Computed values

Crystal & Symmetry & Functional & Average distance between Gd and its 8 nearest neighbours [angstrom] & Average distance between Y and its 8 nearest neighbours [angstrom] \\
\hline
Gd$_3$YSc$_4$O$_{12}$ & Pm & DFT-PBEsol & 2.495 & 2.471 \\